Simulation summary

CCSD(T)//ωB97X-D3(BJ) gives the electron-induced ion-pair dissociation of gaseous GeCl3(NSi2H6) into the GeCl3⁻ anion and a rearranged NSi2H6⁺ cation (remark: not checked against measurements) a 0 K thermochemical threshold energy of 5.94 eV.
PBE0-D3(BJ)/SMD//B3LYP-D4 predicts that Si-Ge oxidation in SiH2(OH)-GeH3 (cluster model for SiGe) by peroxyethanoic acid with added HF, aqueous (3 extra waters included explicitly, relative to the preassociated etchant at 1 M, multistep oxidation path) (remark: this method missed its lab check) has a Gibbs free energy of association of the separated reactants into the reactant complex at 25 °C of 19.7 kJ/mol, a ΔG‡(TS1) relative to separated reactants (Si–F formation + 5 H transfers, 25 °C) of 58.4 kJ/mol, a relative free energy ΔG of the adduct IM1 at 25 °C (separated reactants taken as zero) of 13.1 kJ/mol, a G_rel of the second TS (H transfer and Si–O bond formation, 25 °C, zero at the isolated reactants) of 74.0 kJ/mol, a ΔG of the second intermediate vs. separated reactants (adduct, 25 °C) of 68.3 kJ/mol and a Gibbs energy of the third transition state relative to the separated reactants (Ge-O forms, Si-Ge breaks and O-O breaks, 25 °C) of 80.0 kJ/mol.
RPBE//rev-vdW-DF2 predicts that the reaction SiH2I2* → SiH2I* + I* on Si-terminated PtSi(011) (axes b < a < c) precovered with 4.4 PF3 per nm² (1.58 nm² surface supercell) (remark: the layer has a lower arrangement that the search missed; the surface itself rearranges; the layer rearranges into a higher form than its reference, and a lower one may exist; the search may have missed a lower arrangement of the layer; the reactant is unbound in this method, so this means little) has a forward activation barrier from the adsorbed reactant of 1.54 eV.
r2SCAN on HSE06 geometries gives scandium at the silicon position in Si2N2O [Cmc2_1] (charge 0, spin 1/2, about C1 symmetry, nucleus: N with 2 Si at 1.66 to 1.68 Å and 1 Sc at 1.99 Å, 3.04 Å from the atom with the most spin) a ¹⁴N quadrupole coupling constant e²qQ/h of 1.19 MHz and a Voronoi atomic spin population ρ of 0.060 electrons.
binary-encounter-Bethe (BEB) theory on G0W0 levels//ωB97X-D3(BJ) gives gaseous SiCl(NCO) (name: chloro(isocyanato)silicon) (remark: not checked against measurements) a total EI cross section (70 eV) of 11.0 Å², a total EI cross section (100 eV) of 10.7 Å², a total EI cross section (200 eV) of 8.55 Å², a total EI cross section (500 eV) of 5.04 Å² and a total EI cross section (1000 eV) of 3.06 Å².
transition-state theory on RPBE with PBEsol's prefactor gives a Mn adatom on Rh(110) (remark: the same calculation in r2SCAN+rVV10 missed its lab check on barriers; the prefactor is assumed, and may be tenfold off) an atomic exchange rate per path, adatom with surface atom, at 25 °C of 7.7 s⁻¹, an atomic exchange rate per path, adatom with surface atom, at 100 °C of 1600 s⁻¹, an atomic exchange rate per path, adatom with surface atom, at 250 °C of 670000 s⁻¹ and an atomic exchange rate per path, adatom with surface atom, at 400 °C of 1.9e+07 s⁻¹.
r2SCAN meta-GGA gives diffusion of interstitial tin in Ti2AlN [P6_3/mmc] a transition-state tin magnetic moment of 0 μ_B, a transition-state relaxation volume of 19.1 Å^3, a shortest Sn–Al separation in the transition-state geometry of 2.51 angstrom and a shortest Sn–Ti separation in the transition-state geometry of 2.64 angstrom.
r2SCAN+rVV10//rev-vdW-DF2 predicts that CH3OH* → CH2OH* + H* on Ir(211) precovered with 9.1 CO/nm² (1.09 nm² surface supercell) (remark: the same calculation in rev-vdW-DF2 missed its lab check on clean surfaces' barriers) has a forward activation barrier from the adsorbed reactant of 0.88 eV, a TS energy vs. gas-phase reactant of 0.02 eV and a coverage-induced shift of the transition-state energy from its clean-surface value, both relative to the gas phase of 0.74 eV.